First-principles data

We ran r²SCAN on Ta2Nb4SnC2P3 [P-6m2] (partner: Cu(111)) and found that its work of adhesion Wad on Cu(111) (r2SCAN) is 3.78 J/m² and its wetting ratio Wad/2γ with Cu(111) (r²SCAN) is 1.20. We ran r²SCAN on titanium silicide (Ti5Si4) [Pnma] and found that its work of adhesion Wad on Cu(111) (r2SCAN) is 2.76 J/m², its r²SCAN-calculated excess energy per unit area of the interface with Cu(111) is 0.72 J/m² and its wetting ratio Wad/2γ with Cu(111) (r²SCAN) is 0.88.